tetragonal GaMnCu$_{2}$Te$_{4}$ (I$\bar{4}$, tetragonal), +1.6% biaxial strain in the (001) plane by DFT (PBEsol) -> strain along the (001) plane normal -2.309 %
tetragonal In$_{4}$Te$_{2}$SeS (I$\bar{4}$m2, tetragonal), +1.5% biaxial strain in the (001) plane by DFT (PBEsol) -> strain along the (001) plane normal -0.947 %
tetragonal copper(II) oxide (CuO) (P4$_{2}$/mmc, tetragonal), -1.5% biaxial strain in the (001) plane by DFT (PBE) -> strain along the (001) plane normal 1.109 %
rhombohedral BiSb$_{3}$Se$_{3}$Te$_{3}$ (R3m, rhombohedral), +0.8% biaxial strain in the (001) plane by PBE+D3(BJ) -> strain along the (001) plane normal -0.915 %
NiPtAg2Cu4 (P4/mmm), +2.4% biaxial strain in the (001) plane by DFT (PBEsol) -> strain along the (001) plane normal -3.301 %
HfZrGe2O8 (P422), -1.2% biaxial strain in the (001) plane by DFT (PBEsol) -> strain along the (001) plane normal 0.747 %
tetragonal Ni$_{9}$Fe$_{2}$Mn (P4/mmm, tetragonal), +0.8% biaxial strain in the (001) plane by DFT (PBEsol) -> strain along the (001) plane normal -0.925 %
tetragonal ZnSr$_{2}$N$_{2}$ (I4/mmm, tetragonal), +1% biaxial strain in the (001) plane by DFT (PBEsol) -> strain along the (001) plane normal -0.412 %